DFT results

HSE run on rhombohedral Nb₂AuC (R3m) finished: formation energy from the elements = -0.5 eV/atom
GGA-PBEsol run on rhombohedral YAsO₃ (R3m) finished: formation energy from the elements = -2.4 eV/atom
LAK run on MoNi3Zn2 (P4/mmm) (remark: doubtful: it includes the strain energy of another functional's geometry) finished: formation energy from the elements = -0.1 eV/atom
r²SCAN run on monoclinic La₂ZnHgHf₂As₆ (Pm) finished: formation energy from the elements = -1.0 eV/atom
optB88-vdW run on LiZn2AlSe4 (I-42m) (remark: doubtful: it includes the strain energy of another functional's geometry) finished: formation energy from the elements = -0.9 eV/atom
DFT-LDA run on monoclinic InCu₃S₂ (C2/m) (remark: doubtful: it includes the strain energy of another functional's geometry) finished: formation energy from the elements = -0.2 eV/atom
GGA-PBEsol run on cubic MgInCu₄ (F4̄3m) finished: formation energy from the elements = -0.1 eV/atom
PET-OMat-S+D3(BJ) (machine-learned potential) run on rhombohedral ordered BaTe₀.₂₅Se₀.₇₅ (R3̄m) finished: formation energy from the elements = -2.0 eV/atom
r²SCAN run on triclinic Ga₂AsPS₆Se₂ (P1) finished: formation energy from the elements = -0.4 eV/atom
PET-MAD-S 1.6 (machine-learned potential) run on rhombohedral Ca₂AuN (R3̄m) finished: formation energy from the elements = -0.9 eV/atom
AM05 run on tetragonal SrNi₂As₂ (I4/mmm) (remark: doubtful: it relaxed to a cell whose proportions differ from the given one's by over 8%) finished: formation energy from the elements = -0.7 eV/atom
MACE-MPA-0+D3(BJ) (machine-learned potential) run on rhombohedral GeSbSe₃ (R3̄) finished: formation energy from the elements = -0.3 eV/atom